## Cd2Pb3Sn3S8 (space group Pmm2)
DFT-LDA results
remark: doubtful: it includes the strain energy of another functional's geometry
excess enthalpy over a mechanical mixture of Pmm2 Pb5Sn3S8 and Pmm2 Cd5Sn3S8: 17.12 meV per atom